We ran LAK on cubic Laves phase HoPt2 and found that its formation energy is -1.12 eV/atom.
When Sr2(VO)3(SeO3)5 in Pnma, No. 62 is calculated with LAK, the formation energy is -1.89 eV/atom.